DFT results

| crystal | space group | system | functional | result |
|---|---|---|---|---|
| CoPt2Ni | Cm | -0.5% uniaxial strain along [100] | PBEsol | mean density of states in a window of roughly ±0.2 eV centred on EF 1.167 states/eV per atom; ⟨vF⟩ 2.857 10⁵ m/s; degree of spin polarisation around EF -55.13 %; largest local spin magnetic moment μ_spin 1.877 μB; strain energy 0.328 meV atom⁻¹; longitudinal stress in uniaxial tension (+) or compression (−) -1.486 GPa |
| BeGa | #187 | 8 GPa | LDA | mean density of states in a window of roughly ±0.2 eV centred on EF 0.325 states/eV per atom |
| L10-ordered MnGa | - | - | PBE | mean density of states in a window of roughly ±0.2 eV centred on EF 0.486 states/eV per atom; ⟨vF⟩ 5.016 10⁵ m/s; degree of spin polarisation around EF -29.57 %; largest local spin magnetic moment μ_spin 2.575 μB |
| WNbCSi | #160 | under biaxial strain of +3.6% in the (0001) plane | r2SCAN | mean density of states in a window of roughly ±0.2 eV centred on EF 0.649 states/eV per atom; ⟨vF⟩ 3.945 10⁵ m/s; strain energy 20.45 meV atom⁻¹; average in-plane normal stress (+ tensile, − compressive) 7.312 GPa |
| FePt2Ni | Pmmm | - | PBEsol | mean density of states in a window of roughly ±0.2 eV centred on EF 1.074 states/eV per atom; ⟨vF⟩ 3.153 10⁵ m/s; degree of spin polarisation around EF -30.94 %; largest local spin magnetic moment μ_spin 2.941 μB |
| TaZrS4 | P2/m | - | LDA | mean density of states in a window of roughly ±0.2 eV centred on EF 0.351 states/eV per atom |
| ZrMoSe2Te2 | - | two-dimensional structure, using the ZrVSe2Te2 cell parameters | LDA | mean density of states in a window of roughly ±0.2 eV centred on EF 0.654 states/eV per atom |
| HfN | F-43m | - | PBEsol | mean density of states in a window of roughly ±0.2 eV centred on EF 0.317 states/eV per atom; ⟨vF⟩ 7.499 10⁵ m/s |
| TiSnTaS6 | P3m1 | +2% biaxial strain in the (0001) plane | r2SCAN | mean density of states in a window of roughly ±0.2 eV centred on EF 0.309 states/eV per atom |
| La2FeAlO6 | P4/mmm | - | RPBE | mean density of states in a window of roughly ±0.2 eV centred on EF 0.358 states/eV per atom; degree of spin polarisation around EF -25.03 %; largest local spin magnetic moment μ_spin 3.079 μB |
| NbW | Cmmm | +1.5% uniaxial strain along [010], other dimensions held | optB88-vdW | mean density of states in a window of roughly ±0.2 eV centred on EF 0.636 states/eV per atom; ⟨vF⟩ 7.460 10⁵ m/s; strain energy 3.965 meV atom⁻¹; longitudinal stress in uniaxial tension (+) or compression (−) 4.673 GPa |
| Ru2GeSi | Pmn21 | - | LDA | mean density of states in a window of roughly ±0.2 eV centred on EF 0.703 states/eV per atom |